Pt(111) (clean) vs. a-HfO2 (6.7 OH nm⁻²), initial uptake of MoO2Cl2 after the inhibitor acetylacetone (enol) (100 Pa; a full layer wherever it stays), precursor pressure at the surface 10 Pa by transition-state theory on optB88-vdW//r2SCAN+rVV10 (no better than guessing on published processes) (remark: r2SCAN+rVV10 missed its lab check on sticking probabilities; first steps on ideal surfaces, not a film's selectivity; one patch of a glass that a learned potential made; the limits are for a further step that takes 1 s or no time; this approach missed its lab check on selectivity; uptake on HfO2 is rough; uptake on Pt(111) may be too high) => lower bound on log10 of the ratio of uptake rates, Pt(111) to HfO2, at 250 °C -2.2, upper end of the range of log10(rate on Pt(111) / rate on HfO2) for uptake at 250 °C 4.9